Simulation summary

## NiSi/BeTe(110) interface
r2SCAN results
interfacial energy: 1.53 J/m2

## Tb on CdZnTe2(110)
r2SCAN results
interfacial energy: -1.74 J/m2

## YAs/GaAs(110) interface
r2SCAN results
interfacial energy: 0.615 J/m2

## Pb/SiGe(100) interface
r2SCAN results
interfacial energy: 0.687 J/m2

## Os/Si(111) interface
r2SCAN results
interfacial energy: 1.00 J/m2

## Zr₅Si₃/CdS(0001) interface
r2SCAN results
interfacial energy: -0.426 J/m2

## TiN on CdSe(000-1)
r2SCAN results
interfacial energy: 1.40 J/m2

## HfGe/Si(111) interface
r2SCAN results
interfacial energy: 0.678 J/m2

## Pt/Si(100) interface
r2SCAN results
interfacial energy: -4.23 J/m2

## PtGe on Si(001)
r2SCAN results
interfacial energy: 0.319 J/m2